crystal	system	method	remark	emission width at 0 K (electron capture at charge +1) [eV]	emission width at 0 K (hole capture at charge 0) [eV]
sapphire (aluminum oxide)	Sb-on-Al substitution (Sb_{Al}), net spin 1 μB at charge +1 and 0 μB at charge 0	DFT-HSE06	one charge is never the lowest (negative U); such values missed their lab check	0.75	0.69